reaction Ir(EtCp)(cod)* → Ir(cod)* + (EtCp)* on Ir(111), cod: 1,5-cyclooctadiene by r2SCAN+rVV10//rev-vdW-DF2 (remark: this method puts whole depositions too far uphill) -> ΔE of reaction with adsorbates at infinite separation -3.20 eV